PBEsol predicts that sulfur-site phosphorus (site 2 of 6) in PbSnS₂ (space group P1) (site fraction 1/12) has a computed energy of the lowest unoccupied state relative to the highest occupied state of 0.000 eV.
HSE06 gives magnesium-site calcium in MgCeNi₄ (space group F4̄3m) (site fraction 1/8) (remark: doubtful: the moment doesn't fit the electron count, so bands are partly filled on this k-mesh) a computed energy of the lowest unoccupied state relative to the highest occupied state of 0.000 eV, a total spin moment per cell of 2.75 Bohr magnetons and a largest local magnetic moment (spin contribution) of 0.613 Bohr magnetons.
DD-r²SCANH predicts that a neutral strontium vacancy in strontium stannate (SrSnO₃) (space group P2₁/m) (30-atom supercell) has a computed energy of the lowest unoccupied state relative to the highest occupied state of 2.794 eV, a total spin moment per cell of 2 Bohr magnetons and a largest local magnetic moment (spin contribution) of 0.831 Bohr magnetons.
DD-r²SCANH predicts that a neutral Cl vacancy in CsCdTlCl6 (space group P312) (27-atom cell) has a computed energy of the lowest unoccupied state relative to the highest occupied state of 2.723 eV, a total spin moment per cell of 1 Bohr magnetons and a largest local magnetic moment (spin contribution) of 0.335 Bohr magnetons.
r²SCAN+SOC predicts that Cl substituting for S (next to 1 Hg and 3 Zn) in HgZn2S2Te (space group P3m1) (1 in 8) has a computed energy of the lowest unoccupied state relative to the highest occupied state of 0.000 eV.
PBEsol predicts that IrGeP (space group Pmn2₁) has a computed energy of the lowest unoccupied state relative to the highest occupied state of 0.000 eV.
HSE06 gives pyrite-type lead dioxide (space group Pa3̄) a computed energy of the lowest unoccupied state relative to the highest occupied state of 0.000 eV.
DD-r²SCANH predicts that a neutral carbon vacancy (3-fold site) in K₃CuC₄N₄ (space group R3c) (48-atom supercell) has a computed energy of the lowest unoccupied state relative to the highest occupied state of 5.704 eV, a total spin moment per cell of 2 Bohr magnetons and a largest local magnetic moment (spin contribution) of 1.336 Bohr magnetons.
optPBE-vdW predicts that InGaPSb (space group P3m1) has a computed energy of the lowest unoccupied state relative to the highest occupied state of 0.000 eV.
optB88-vdW predicts that a neutral Si vacancy (site 3 of 8) in SnSi2 (space group Pm) (24-atom cell) has a computed energy of the lowest unoccupied state relative to the highest occupied state of 0.000 eV.
DD-r²SCANH gives CuInCl₄ (space group I4̄) a computed energy of the lowest unoccupied state relative to the highest occupied state of 4.063 eV.
HSE06 gives Re substituting for Te (site 1 of 3) in alpha-As2Te3 (space group C2/m) (1 in 18) a computed energy of the lowest unoccupied state relative to the highest occupied state of 0.000 eV.
HSE06 predicts that selenium-site antimony in MgCd₅S₅Se (space group P3m1) (site fraction 1/4) has a computed energy of the lowest unoccupied state relative to the highest occupied state of 0.000 eV.
rVV10 predicts that Nb substituting for W (next to 6 Te) in W2STe3 (space group P-3m1) (25% Nb) (remark: doubtful: the moment doesn't fit the electron count, so bands are partly filled on this k-mesh) has a computed energy of the lowest unoccupied state relative to the highest occupied state of 0.000 eV.
r²SCAN+rVV10 predicts that a neutral phosphorus vacancy (site 6 of 8) in InGa₂Al₅P₈ (space group Pm) (32-atom supercell) has a computed energy of the lowest unoccupied state relative to the highest occupied state of 0.000 eV.
vdW-DF2 gives a neutral germanium vacancy (site 1 of 6) in SnGe₁₁ (space group P4̄m2) (24-atom supercell) a computed energy of the lowest unoccupied state relative to the highest occupied state of 0.000 eV.
HSE06 gives arsenic-site lead in tantalum arsenide (TaAs) (space group I4₁md) (site fraction 1/18) a computed energy of the lowest unoccupied state relative to the highest occupied state of 0.000 eV.
r2SCAN gives barium-site lutetium in Ba₃Ca₃As₂P₄ (space group P6̄2m) (16.7% Lu doping) a computed energy of the lowest unoccupied state relative to the highest occupied state of 0.000 eV.
r²SCAN+rVV10 predicts that oxygen-site sulfur (next to 2 Al and 2 Ga) in CuGa₃Al₂O₈ (space group Imm2) (site fraction 1/16) has a computed energy of the lowest unoccupied state relative to the highest occupied state of 0.000 eV.
TM gives Ba₃PbSn₂O₉ (space group P3̄m1) a computed energy of the lowest unoccupied state relative to the highest occupied state of 0.101 eV.
HSE06 predicts that oxygen-site fluorine in cubic antiperovskite Sr₃SnO (site fraction 1/7) has a computed energy of the lowest unoccupied state relative to the highest occupied state of 0.000 eV.
HSE06 gives a neutral tellurium vacancy (site 4 of 4) in ordered In₀.₈₇₅Ga₀.₁₂₅Te (space group C2) (32-atom supercell) a computed energy of the lowest unoccupied state relative to the highest occupied state of 0.000 eV.
r²SCAN+D3(BJ) gives sulfur-site bismuth in AgPS (space group Pnma) (site fraction 1/8) a computed energy of the lowest unoccupied state relative to the highest occupied state of 0.000 eV.
HSEsol gives iron-site nickel in monoclinic ferric arsenate (space group P2₁/c) (site fraction 1/8) (remark: not the ground state) a computed energy of the lowest unoccupied state relative to the highest occupied state of 1.883 eV and a largest local magnetic moment (spin contribution) of 4.089 Bohr magnetons.